free-standing monolayer h-BN hosting Mg at one B site beside one missing N atom by HSE06 (remark: depends on the cell's size; a lower bound, as the guest's own compounds aren't counted; not checked against measurements) → zero-charge defect formation energy, boron-rich growth conditions, bulk hcp Mg as reference phase 5.52 eV, zero-charge defect formation energy, nitrogen-rich growth conditions, bulk hcp Mg as reference phase 5.52 eV
hydroxylated monoclinic HfO2(-111), with 2.3 terminal OH, 2.3 bridging OH and 2.3 H2O per nm², C atom (in C2H5Zn; bonded to 3 H and C) of the adsorbed product of the step O-H* + ZnEt2 → O-ZnEt* + C2H6, coverage 0.76 per nm² by PBEsol ΔSCF on r2SCAN+rVV10 geometries (remark: its lab check passed, but had no case like this; the product may have lower forms) → C 1s binding energy (referenced to the vacuum level of the adsorbate-free surface, calibrated to one measured line) 289.44 eV
a-Ga2O3, O atom (bonded to 3 Ga; 2.84 Å from the defect) at an O vacancy (charge +2; the missing O was bonded to 4 Ga; nearest metals Ga at 2.0 Å, Ga at 2.1 Å, Ga at 2.5 Å, Ga at 2.7 Å and Ga at 3.1 Å) by r2SCAN (remark: such values missed their lab check; a learned potential made the glass) → ¹⁷O QCC (C_Q) 4.25 MHz, electric-field-gradient (EFG) asymmetry η 0.29
non-crystalline In–Ga–Zn oxide with [In]:[Ga]:[Zn] = 2:3:1, O atom (bonded to 1 In and 2 Ga; 2.79 Å from the defect) at an O vacancy with one H 2.1 Å away (charge -1; as H on metal; the missing O was bonded to 1 In and 2 Ga; the metals nearest to the vacant site are Ga at 1.6 Å, Ga at 1.6 Å, In at 2.3 Å, Ga at 3.5 Å and Ga at 3.8 Å) by LAK on r2SCAN geometries (remark: such values missed their lab check; a learned potential made the glass; metals trap two of the electrons, and in HSE06 such forms are almost never as stable as charge +1) → ¹⁷O QCC (C_Q) 4.85 MHz
monoclinic (P21/c) Hf0.5Zr0.5O2 with Ho on 6.25% of the cation sites and compensating vacancies on 1.56% of the O sites, stress-free, one quasi-random Hf15Zr15Ho2O63 cell by HSE06 on r2SCAN+rVV10 geometries (remark: not checked against measurements) → relative energy with respect to the ferroelectric Pca2_1 phase -58.6 meV per formula unit
amorphous In-Zn oxide (In:Zn = 5:1), O atom (bonded to 4 In; to 3 In without the defect; 2.79 Å from the defect) at interstitial H (charge -1; as H on metal; nearest metals In at 1.9 Å, In at 2.0 Å, Zn at 2.7 Å, In at 3.2 Å and In at 3.4 Å) by r2SCAN (remark: not checked against measurements; a learned potential made the glass; usually not the lowest form at this charge; without the cell's charged background, about 0.2 eV higher per unit of positive charge; with the core hole its sign may differ) → O 1s BE shift (initial state only) vs. mean O BE of the defect-free film -0.06 eV, initial-state oxygen 1s core-electron binding energy minus that of the same atom without the defect 0.11 eV
non-crystalline In–Ga–Zn oxide with [In]:[Ga]:[Zn] = 1:3:6, Ga atom (bonded to 4 O; 3.61 Å from the defect) at an O vacancy with one H 3.7 Å away (charge -1; as H on metal; the missing O was bonded to 1 Ga and 3 Zn; the metals nearest to the vacant site are Ga at 1.3 Å, Ga at 1.7 Å, Zn at 2.3 Å, Zn at 3.3 Å and Zn at 3.4 Å) by HSE06 on r2SCAN geometries (remark: such values missed their lab check; a learned potential made the glass; metals trap two of the electrons, and in HSE06 such forms are almost never as stable as charge +1) → gallium-71 quadrupolar coupling C_Q 12.9 MHz
rock-salt MgO, mercury dopant on a magnesium site (HgMg), charge +2, spin 1, about Oh symmetry, nucleus: Mg with 6 O at 2.05 to 2.16 Å, 3.05 Å from the atom with the most spin, mean of 12 alike by r2SCAN on HSE06 geometries → Voronoi atomic spin population ρ -0.004 electrons
pristine Pd(111), F atom (bonded to 3 Pd of the surface; one of 2 alike) of reacted ClF3 (split into Cl (on Pd) and 3 × F (on Pd)), surface concentration Γ = 0.95 nm⁻² by r2SCAN+rVV10 (remark: other products may be lower) → minimum F–Pd bond distance to the substrate 2.16 Å, longest F–Pd(surf) bond length 2.34 Å, Δz above the uppermost heavy atom of the adsorbate-free surface 1.5 Å
Si-site vacancy close to the SiO2/4H-SiC interface, model 3 with SiO2 on both polar faces, depth 3.2 Å in 4H-SiC from interface 1, Si-face (0001) 4H-SiC/SiO2, 4-fold C-coordinated site by TASK (remark: one site in one model; the defect moves or rebonds away from this site; the same calculation in HSE06 missed its lab check) → E_t − E_v (+2/+1), 4H-SiC 0.84 eV
amorphous indium gallium oxide with an atomic In:Ga ratio of 3:1, In atom (bonded to 6 O; 3.31 Å from the defect) at interstitial H (charge -1; as a hydroxyl; nearest metals In at 2.5 Å, In at 2.5 Å, In at 2.8 Å, In at 3.0 Å and In at 3.3 Å) by r2SCAN (remark: such values missed their lab check, which had only other elements; a learned potential made the glass; it may ionize in a larger cell; metals trap two of the electrons, and in HSE06 such forms are almost never as stable as charge +1; includes a lasting rearrangement of the glass) → ¹¹⁵In quadrupolar coupling constant C_Q 159 MHz, electric-field-gradient (EFG) asymmetry η 0.49
ZrB2 (P6/mmm), tin dopant on a zirconium site (SnZr) by r2SCAN (remark: not checked against measurements; may not be converged with the cell's size) → heat of solution of tin (references: bulk Sn and bulk Zr) 6.68 eV
sapphire (Al2O3), molybdenum interstitial defect (Mo_i), spin-polarized, total moment 1 μB at charge state -1 and 0 μB at charge state -2 by HSE06 + one-dimensional multiphonon theory (remark: one charge is never the lowest (negative U); such values missed their lab check badly, and real capture can be far faster) → direct multiphonon-emission cross section for conduction-band electron capture at room temperature, q = -1 9.3e-18 cm², direct multiphonon-emission cross section for conduction-band electron capture at 150 K, q = -1 2.4e-18 cm², direct multiphonon-emission cross section for conduction-band electron capture at 450 K, q = -1 1.7e-17 cm², electron capture coefficient C_n at room temperature by direct multiphonon capture, initial charge state -1 1.8e-10 cm³/s, apparent activation energy for thermally activated electron capture, from σ_n(T) near 300 K, capture at charge -1 0.04 eV
reaction Ni(dmap)2(g) + 2 SiH3N(CH3)2(g) → NiSi2(s) + Hdmap(g) + CH3N(CH3)CH2C(CH3)O(g) + 2 HN(CH3)2(g) + 2 H2(g), Hdmap: 1-dimethylamino-2-propanol, dmap: 1-dimethylamino-2-propoxide by r2SCAN+rVV10//rev-vdW-DF2 (remark: this method missed its lab check, putting depositions too far uphill) → electronic reaction energy ΔE_r -0.55 eV, Gibbs reaction energy at 200 °C, all gases at 1 bar each -2.76 eV, Gibbs reaction energy at 300 °C, all gases at 1 bar each -3.22 eV, Gibbs reaction energy at 400 °C, all gases at 1 bar each -3.67 eV
[WO2(H3SiO4)2(OH)]- (solvent: water), distorted trigonal bipyramidal, singlet, ligand bound by 2 O, protonated at O ×6; ligand, in any protonation state: silicate by B3LYP-D4/C-PCM with no outer waters → maximum harmonic vibrational wavenumber 3815 1/cm
free-standing wurtzite (P6_3mc) ZnO(10-10) slab with 6 cation layers, 2×1 surface cell, unpassivated surfaces, 1 In_Zn and 1 N_O co-doping per 34 Å² supercell, dopants in the first (outermost) cation layer by one-shot HSE06 on r2SCAN+rVV10 orbitals and geometries (remark: the same calculation in r2SCAN+rVV10 missed its lab check) → segregation energy of In from the film's middle, negative if favorable -0.567 eV per In
monoclinic ZrO2 (P21/c), Al on Zr's site next to C on O's site, charge +2, spin 1/2, on the O site with 3 Zr at a mean 2.09 Å, about C1 symmetry, nucleus: O with 1 C at 1.38 Å and 2 Zr at 2.13 to 2.19 Å, 1.38 Å from the atom with the most spin by r2SCAN on HSE06 geometries → ¹⁷O quadrupole coupling constant -6.67 MHz, Voronoi atomic spin population ρ 0.067 electrons
Si2N2O (Cmc21), scandium dopant on a silicon site (ScSi), charge 0, spin 1/2, about C1 symmetry, nucleus: Si with 1 O at 1.61 Å and 3 N at 1.71 to 1.75 Å, 1.75 Å from the atom with the most spin by PBEsol on HSE06 geometries → Voronoi atomic spin population ρ -0.003 electrons
Cl monomer on Mo(211) by r2SCAN+rVV10 (remark: the slab's magnetism may be an artefact) → nearest Mo neighbor distance in the transition-state geometry of the most favorable hop 2.30 Å, transition-state height above the clean surface's topmost atom, for the lowest-barrier hop 2.43 Å, atoms-in-molecules (AIM) charge at the saddle point of the minimum-barrier hop -0.60 e, absolute Hirshfeld spin moment of the adatom at the saddle point of the easiest hop 0.00 μ_B
4H-SiC (P63mc), carbon–magnesium complex (CSi–MgSi), 4H polytype, charge 0, spin 1, on the hexagonal site of Si and the quasi-cubic site of Si, about C1 symmetry, nucleus: Si with 4 C at 1.85 to 1.88 Å, 1.85 Å from the atom with the most spin by DD-PBE0 on HSE06 geometries (remark: the ground state is unsure) → Voronoi atomic spin population ρ 0.017 electrons
S located at the Σ7 (0001) twist grain boundary of hcp Ru, area per solute atom of 1.33 nm² by RPBE (remark: only its sign in r2SCAN was checked against measurements) → Rice-Wang ΔW_sep per solute, no solute migration to a better surface site after cleavage (< 0 embrittling) -1.66 eV
gas-phase ion-pair formation e⁻ + As(NEtMe)2(OH) → As(NEtMe)2⁺ + OH⁻ + e⁻ by B2GP-PLYP-D3(BJ)//ωB97X-D3(BJ) (remark: not checked against measurements) → thermochemical onset at 0 K 7.47 eV
reactant complex of the gas-phase ligand exchange Al(CH3CH(CH3)O)(CH3)2 + Ga(CH3)3 → Al(CH3)3 + Ga(CH3CH(CH3)O)(CH3)2, total electron spin 0 by PW6B95-D3(BJ)//ωB97X-D3(BJ) (remark: not checked against measurements) → H_rel (298 K, separated reactants as zero) -53.6 kJ/mol
wurtzite AlN (P63mc), Be on Al's site next to a vacancy of Al, in its lowest form at each charge by r2SCAN (remark: the spin is unsure; the pair may not be bound; not checked against measurements) → charge-state -2 relaxation volume, Fermi level pinned to the valence band edge 0.6 Å3, relaxation volume of the defect with charge -2, electron chemical potential at the CBM -12.9 Å3, dΔE_f/dε for (001) in-plane biaxial strain (positive in tension), q = -2, ε_F = 0 at the VBM -225 meV/%, minimum ∂E_form/∂ε over orientations, uniaxial tension along [100] with lateral relaxation, charge state -2, Fermi level at E_v -96 meV/%, maximum strain derivative of the defect formation energy over orientations, uniaxial tension along [100], charge state -2, Fermi level at the VBM -70 meV/%
aqueous cleavage of the Si-B bond of SiH2(OH)-BH3⁻ (a cluster model of boron-doped silicon) by water (helped by NH3), 3 extra explicit H2O, [etchant] = 1 M, direct route, no adduct by ωB97M-V/SMD//B3LYP-D4 (remark: this method missed its lab check) → Gibbs free energy of the reactant complex relative to the separated reactants at 25 °C 24.4 kJ/mol, G(TS1) − G(separated reactants), 2 H transfers, 25 °C 148.9 kJ/mol, ΔG of the pre-cleavage intermediate measured from the separated reactants at 25 °C 52.1 kJ/mol, Gibbs energy of the second transition state relative to the separated reactants (Si-O forms, Si-B breaks and 2 H transfers, 25 °C) 62.5 kJ/mol, ΔG(separated reactants → product complex) at 25 °C -71.5 kJ/mol
the gas-phase dissociation YCl2(NMe2) → YCl(NMe2) + Cl by r2SCAN-D4//ωB97X-D3(BJ) (remark: not checked against measurements) → ΔE_diss(0 K) 5.40 eV
OSG network (SiCOH) of composition Si22C22O33H66 with as many CH3 groups as silicon atoms, one Kr atom, bottleneck geometry for a single cell: centre to nearest atom of the empty glass 1.63 Å, shortest guest–glass separation Kr···H 2.71 Å by r2SCAN+rVV10 (remark: not checked against measurements; the glass is a bond-switching model) → permeation activation energy E_P (maximum along the most favorable pathway through the glass, measured from the free gas) 0.19 eV, migration barrier from the lowest-energy site to the highest saddle point on the most favorable path through the glass 0.39 eV, permeation-barrier zero-point correction ΔE_ZPE 0.01 eV
reaction of [Hg(C2H3N3)(H2O)5]²⁺ with C2H3N3 in water to give [Hg(C2H3N3)2(H2O)3]²⁺ and 2 H2O, ligand, in any protonation state: 1,2,4-triazole by LC-ωPBE-D3(BJ)/SMD//B3LYP-D4 with no outer waters (remark: the same calculation in ωB97M-V/SMD missed its lab check; the method's mean absolute error on like measurements is 10.4 log units; a structure keeps a stray imaginary mode) → log10 of the complex formation constant at 25 °C 8.6
2H-WSe2, oxygen–phosphorus complex (OSe–PSe), 2H polytype, at the measured lattice, charge -1, C3v symmetry, local vibrational mode: the 2nd highest of 5, 2-fold degenerate by HSE06 → ν_harm 488 1/cm
CuAu-ordered GaAlAs2 (P-4m2), Ce on Al's site, an ordered alloy, with the pure elements as reservoirs by HSE06 (remark: a hybrid suits this metal reservoir poorly; not checked against measurements) → formation energy (E_F = E_g/2) -0.23 eV, most stable charge state with the Fermi level at midgap 0.00 e, E_form at the VBM (q = 0) -0.23 eV
reaction Ni(Me-amd)2(g) + 4 O2(g) → Ni(s) + 4 CO2(g) + 4 HCN(g) + 7 H2(g), Me-amd: N,N'-dimethylacetamidinate by ωB97M-V with measured sublimation enthalpies (remark: this method missed its lab check) → ΔH_r at 298 K -11.61 eV
AlTi2C (P63/mmc), helium interstitial defect (He_i), He partial pressure 1 bar, compound phases not considered by r2SCAN+rVV10 on rescaled r2SCAN geometries (remark: not checked against measurements) → log₁₀ solubility of He (He/host atomic ratio) at 100 °C -39.7, log₁₀ solubility of He (He/host atomic ratio) at 400 °C -24.7, log₁₀ solubility of He (He/host atomic ratio) at 800 °C -17.8